Calculations on hexagonal tungsten diselenide (P-6m2, #187) (T = 300 K) with r2SCAN+rVV10 yield an a-axis κph within one 100 nm crystallite of 23 W/(m K), a b-axis lattice thermal conductivity of a single 100 nm grain of 23 W/(m K) and a κL ∥ c (within one 100 nm grain) of 0.47 W/(m K).
With r2SCAN+U, we obtain for clinopyroxene CoSrGe2O6 (T = 600 K) an a-axis κph within one 100 nm crystallite of 2.2 W/(m K), a b-axis lattice thermal conductivity of a single 100 nm grain of 2.0 W/(m K) and a κL ∥ c (within one 100 nm grain) of 2.5 W/(m K).
With r²SCAN, we obtain for orthorhombic ordered Sr0.5Ca1.5Si (Pmc21, #26) (T = 300 K) an a-axis κph within one 100 nm crystallite of 1.4 W/(m K), a b-axis lattice thermal conductivity of a single 100 nm grain of 1.3 W/(m K) and a κL ∥ c (within one 100 nm grain) of 1.3 W/(m K).
Calculations on monoclinic MnAlO5P (P21/c, #14) (T = 300 K) with r2SCAN+U yield an a-axis κph within one 100 nm crystallite of 3.0 W/(m K), a b-axis lattice thermal conductivity of a single 100 nm grain of 3.2 W/(m K) and a κL ∥ c (within one 100 nm grain) of 4.2 W/(m K).
Calculations on monoclinic PtCu2Y2Ba3O10 (C2/m, #12) (T = 300 K) with r²SCAN yield an a-axis κph within one 100 nm crystallite of 2.6 W/(m K), a b-axis lattice thermal conductivity of a single 100 nm grain of 3.0 W/(m K) and a κL ∥ c (within one 100 nm grain) of 2.7 W/(m K).
With r2SCAN+U, we obtain for rhombohedral GaCoLa2O6 (R-3, #148) (T = 300 K) an a-axis κph within one 100 nm crystallite of 2.6 W/(m K), a b-axis lattice thermal conductivity of a single 100 nm grain of 2.6 W/(m K) and a κL ∥ c (within one 100 nm grain) of 3.4 W/(m K).
With r²SCAN, we obtain for trigonal Mg2CaBaSi2 (P-3m1, #164) (T = 300 K) (remark: metallic, and in good metals electrons carry most of the heat; the lattice part leaves out scattering by electrons, so may be too high) an a-axis κph within one 100 nm crystallite of 1.7 W/(m K), a b-axis lattice thermal conductivity of a single 100 nm grain of 1.7 W/(m K) and a κL ∥ c (within one 100 nm grain) of 0.69 W/(m K).
With r²SCAN, we obtain for Li2ZnGeO4 (Pmn21) (at 300 K) an a-axis κph within one 100 nm crystallite of 14 W/(m K), a b-axis lattice thermal conductivity of a single 100 nm grain of 5.2 W/(m K) and a κL ∥ c (within one 100 nm grain) of 8.6 W/(m K).
Calculations on monoclinic Mn2FeP3O12 (C2/c, #15) (T = 300 K) with r2SCAN+U yield an a-axis κph within one 100 nm crystallite of 1.5 W/(m K), a b-axis lattice thermal conductivity of a single 100 nm grain of 1.7 W/(m K) and a κL ∥ c (within one 100 nm grain) of 1.1 W/(m K).
With r²SCAN, we obtain for kyanite-type Al2GeO5 (T = 600 K) an a-axis κph within one 100 nm crystallite of 7.1 W/(m K), a b-axis lattice thermal conductivity of a single 100 nm grain of 5.6 W/(m K) and a κL ∥ c (within one 100 nm grain) of 6.8 W/(m K).
Calculations on ilmenite-type sodium manganese trichloride (T = 300 K) with r2SCAN+U yield an a-axis κph within one 100 nm crystallite of 1.2 W/(m K), a b-axis lattice thermal conductivity of a single 100 nm grain of 1.2 W/(m K) and a κL ∥ c (within one 100 nm grain) of 0.96 W/(m K).
With r2SCAN+U, we obtain for trigonal CoLaTeO6 (P312, #149) (T = 300 K) an a-axis κph within one 100 nm crystallite of 7.0 W/(m K), a b-axis lattice thermal conductivity of a single 100 nm grain of 7.0 W/(m K) and a κL ∥ c (within one 100 nm grain) of 5.5 W/(m K).